Compound	Symmetry	Theory	Theoretical band gap [eV]
K2Mg3SiAs4	#21	HSE06	1.6
ZrNbSi2	#2	r²SCAN	0.0
HgCo4Te4	#139	HSE06	0.0
MgCrS2	C2/c	HSE06	1.8
CPN3	#155	r²SCAN+rVV10	2.6
lithium hexafluoroaluminate	#165	r²SCAN0	12.2
Lu2B4O9	P-1	DD-r²SCANH with spin-orbit coupling	9.3
Zn2MoTc2N6	#1	r²SCAN	0.3
Lu3O4	#14	r²SCAN	0.4
(NO2)Zr2(PO4)F6	#109	HSEsol	4.4
MgReN3	#15	HSE06	2.5
layered α-lithium aluminum oxide	-	HSE06	8.4
MgInAlSiAs4	#82	HSE06	1.9
NiAl5O6(OH)6	#26	r²SCAN+U	0.7
Ag4TeO5	#87	HSE06	0.9
TiO2(N2O4)	#2	r²SCAN+U+rVV10	2.6
BeAlAsTe	#156	HSE06	2.5
Rb2TlGaO4	#82	HSE06	2.8
CuSi2	#51	r²SCAN	0.0
Be4P2S	I-4m2	r²SCAN+rVV10	1.4
PoTeSe	#31	HSE06 with spin-orbit coupling	1.0
LiGaGeSiN4	Pc	r²SCANh	4.6
BaMn2N2	#139	HSE06	1.5
TaMoO	#194	r²SCAN	0.0